## trigonal S3SeTi2 (space group P-3m1, no. 164)
r2SCAN+D3(BJ) results
heat of formation: -1.52 eV per atom

## monoclinic CoNiV10 (space group C2/m, no. 12)
DFT-HSE06 results
volume per atom: 12.4 A^3/atom

## rhombohedral Al4SSeTe2 (space group R3m, no. 160)
r2SCAN+D3(BJ) results
heat of formation: -0.62 eV per atom

## cubic GaHfRhRu (space group F-43m, no. 216), +1.5% biaxial strain in the (001) plane
PET-OMat-S (machine-learned potential) results
remark: without LO-TO splitting
highest Γ-point phonon frequency: 205 cm-1

## VPbO2 (space group R-3m)
DFT-r2SCAN results
remark: doubtful: the cells may be in different spin or electronic states, so their differences needn't come from the stated change; without LO-TO splitting
highest Γ-point phonon frequency: 516 cm-1

## Na2Cd2SSe2 (space group C2/m)
DFT-HSE06 results
theoretical Eg: 2.16 eV

## trigonal Hg3SSe2 (space group P31m, no. 157)
DFT-r2SCAN results
heat of formation: -0.24 eV per atom

## tetragonal Ba2F6Mg (space group I4/mmm, no. 139)
WC results
volume per atom: 14.7 A^3/atom

## Y3Zn2In (space group P4/mmm)
DFT-PBEsol results
volume per atom: 23.0 A^3/atom

## tetragonal Ba2HfS2Se2 (space group I4/mmm, no. 139), +1.2% biaxial strain in the (001) plane
DFT-HSE06 results
volume per atom: 29.3 A^3/atom

## Mg2TiO4 (space group P-3m1)
MACE-MPA-0 (machine-learned potential) results
volume per atom: 11.7 A^3/atom

## monoclinic BrI3MgV (space group C2/m, no. 12)
rVV10 results
remark: doubtful
me*: 1.29 mₑ

## orthorhombic HfLuZr2 (space group Cmmm, no. 65)
OFR2 results
density of states N(E) averaged over approximately EF ± 0.2 eV: 1.410 states/eV per atom
mean Fermi velocity ⟨vF⟩: 3.735 10⁵ m/s

## tetragonal silver gallium selenide (AgGaSe2) (space group P-4m2, no. 115), +1.6% uniaxial strain along [110]
DFT (LDA) results
theoretical Eg: 0.00 eV
experiment: unstrained AgGaSe2 (I-42d): band gap = 1.8 eV

## monoclinic CdO4Sn2Zn (space group Pm, no. 6)
rSCAN results
harmonic average of the effective mass of holes over crystal directions: 0.755 mₑ

## orthorhombic Pb4S3Se2Sn (space group Imm2, no. 44), -3% biaxial strain in the (100) plane, other dimensions held
SevenNet-l3i5 (machine-learned potential) results
min. optical phonon freq. at Γ (imag. as negative): -87.26 cm-1

## tetragonal AlRh3 (space group I4/mmm, no. 139)
MS-PBEl results
volume per atom: 13.6 A^3/atom

## cubic GaIrRuTi (space group F-43m, no. 216)
DFT-r2SCAN results
G_VRH: 133.3 GPa
E_VRH: 339.2 GPa
elastic stiffness coefficient c11: 419.4 GPa
elastic stiffness coefficient c12: 163.4 GPa
elastic stiffness coefficient c44: 136.9 GPa
ν_VRH: 0.273

## AlGa3N2As2 (space group P3m1)
r2SCAN-L results
density of states N(E) averaged over approximately EF ± 0.2 eV: 0.075 states/eV per atom

## PtAg5 (space group P4/mmm)
DFT-HSE06 results
remark: doubtful: it includes the strain energy of another functional's geometry
heat of formation: -0.01 eV per atom

## Sc2Si3 (space group Fdd2)
PET-OMAD-S (machine-learned potential) results
heat of formation: -0.71 eV per atom

## orthorhombic Ga2N3Sc (space group Imm2, no. 44)
PET-OMAD-S (machine-learned potential) results
remark: without LO-TO splitting
highest Γ-point phonon frequency: 624 cm-1

## CrMoNi8 (space group P4/m)
PBEsol+DMFT results
largest long-lived d-shell local moment in the paramagnetic state: 0.955 μB
largest instantaneous d-shell magnetic moment: 2.343 μB
m*/m_band: 1.651

## tetragonal CdLiPSe4 (space group I-4, no. 82)
DFT-PBEsol results
elastic stiffness coefficient c13: 20.13 GPa
elastic stiffness coefficient c33: 30.23 GPa
elastic stiffness coefficient c44: 10.35 GPa
ν_VRH: 0.340
polycrystalline longitudinal sound velocity: 2.805 km s⁻¹
transverse sound velocity vt of the polycrystalline aggregate: 1.381 km s⁻¹